According to r2SCAN, orthorhombic GeMo2O6 (space group Pbcn) has an elastic shear modulus of 132 GPa and an elastic modulus (E) of 337 GPa.
At the r2SCAN level, cubic Cu2Ti4O (space group Fd-3m) shows an elastic shear modulus of 88 GPa and an elastic modulus (E) of 224 GPa.
According to r2SCAN+rVV10, wurtzite-derived zinc antimony nitride has an elastic shear modulus of 69 GPa and an elastic modulus (E) of 181 GPa.
At the r2SCAN level, WNiPt (space group Ama2) shows an elastic shear modulus of 102 GPa and an elastic modulus (E) of 274 GPa.
According to r2SCAN, monoclinic Sn2Ga2Zn3SiN8 (space group Pc) has an elastic shear modulus of 90 GPa and an elastic modulus (E) of 231 GPa.
At the r2SCAN+rVV10 level, monoclinic Ba2O3 (space group C2/m) shows an elastic shear modulus of 37 GPa and an elastic modulus (E) of 95 GPa.
At the r2SCAN level, orthorhombic Mn2Zr3Ge3 (space group Cmcm) shows an elastic shear modulus of 78 GPa and an elastic modulus (E) of 192 GPa.
At the r2SCAN+rVV10 level, triclinic K2H2C(OH)2 (space group P-1) shows an elastic shear modulus of 5 GPa and an elastic modulus (E) of 15 GPa.
According to r2SCAN, Ag2HfO3 (space group C2/m) has an elastic shear modulus of 25 GPa and an elastic modulus (E) of 69 GPa.
At the r2SCAN level, rhombohedral Ag3Pt4V (space group R-3m) shows an elastic shear modulus of 61 GPa and an elastic modulus (E) of 164 GPa.
At the r2SCAN level, triclinic AlCu6GdSb6F42 (space group P-1) shows an elastic shear modulus of 11 GPa and an elastic modulus (E) of 27 GPa.
According to r2SCAN+rVV10, orthorhombic Zn3O2H2Se2 (space group Fdd2) has an elastic shear modulus of 22 GPa and an elastic modulus (E) of 60 GPa.